r²SCAN+rVV10 run on CuIn₅S₈ thiospinel(310) finished: surface formation energy = 0.62 J/m2
r²SCAN run on spinel MgSc2Se4 [Fd-3m], (100) surface finished: surface formation energy = 0.54 J/m2
r²SCAN run on rhombohedral Zr₃O(2-1-16) [R-3] finished: surface formation energy = 1.88 J/m2
GGA-PBEsol run on Co2Rh [Pnma], (012) surface finished: surface formation energy = 2.77 J/m2
r²SCAN+rVV10 run on As4Te4 [P21/c], (110) surface finished: surface formation energy = 0.20 J/m2
r²SCAN run on hexagonal Li₂Tc₂N₃H(0001) [P6₃/mmc] finished: surface formation energy = 1.10 J/m2
r²SCAN run on orthorhombic ZrTiO₄ (zirconium titanate) [Pca2₁], (120) face finished: surface formation energy = 1.40 J/m2
r²SCAN run on cubic Ba₂BiGaO₆(110) [Fm-3m] finished: surface formation energy = 1.04 J/m2
r²SCAN run on monoclinic La₂Fe₃O₇(031) [P2₁] (remark: may be polar) finished: surface formation energy = 0.98 J/m2
GGA-PBEsol run on trigonal TiTaB₂N(10-13) [P3m1] finished: surface formation energy = 3.40 J/m2
r²SCAN run on rhombohedral La₂Ni₁₇(0001) [R-3m] finished: surface formation energy = 1.96 J/m2
r²SCAN+U run on BaCu2Ni2F12 [Pn-3], (110) surface (remark: may be polar) finished: surface formation energy = 0.75 J/m2